Computed values

formula & case & method & remark & result \\
\hline
unsupported (010) nanosheet comprising 6 cationic layers of m-HfO$_{2}$ (P21/c) & adsorbate density 1 H$_{2}$O/26 Å² on each face & r2SCAN+rVV10 & not checked against measurements; sensitive to the arrangement of H & mean bond length of O bound to 2 cations (at the face with the lower vacuum level) 2.03 Å; mean Bader charge of O bound to 2 cations (at the face with the lower vacuum level) -1.27 e; mean bond length of O bound to 3 cations (at the face with the lower vacuum level) 2.12 Å; mean Bader charge of O bound to 3 cations (at the face with the lower vacuum level) -1.31 e; mean bond length of OH bound to 2 cations (at the face with the lower vacuum level) 2.15 Å; mean Bader charge of OH bound to 2 cations (at the face with the lower vacuum level) -0.68 e \\
substrate-free Hf$_{0.5}$Zr$_{0.5}$O$_{2}$ film with a thickness of 12 cation layers, cut parallel to the (101) plane of the polar Pca21 crystal & [001] polar axis, Hf and Zr on alternating atomic planes, coverage per 37 Å² of 1 OH⁻ (positive face) and 1 H⁺ (negative face) & r2SCAN+rVV10 & not checked against measurements & mean bond length of O bound to 2 cations (at the polarization's positive face) 2.02 Å; mean Bader charge of O bound to 2 cations (at the polarization's positive face) -1.28 e; mean bond length of O bound to 3 cations (at the polarization's positive face) 2.17 Å; mean Bader charge of O bound to 3 cations (at the polarization's positive face) -1.33 e; mean bond length of OH bound to 2 cations (at the polarization's positive face) 2.22 Å; mean Bader charge of OH bound to 2 cations (at the polarization's positive face) -0.70 e \\
unsupported (011) nanosheet comprising 8 cationic layers of m-ZrO$_{2}$ (P21/c) & ε$_{xx}$ = ε$_{yy}$ = -3%, clean slab & r2SCAN+rVV10 & not checked against measurements & mean bond length of O bound to 2 cations (at the surface) 1.99 Å; mean Bader charge of O bound to 2 cations (at the surface) -1.24 e; mean bond length of O bound to 3 cations (at the surface) 2.13 Å; mean Bader charge of O bound to 3 cations (at the surface) -1.33 e \\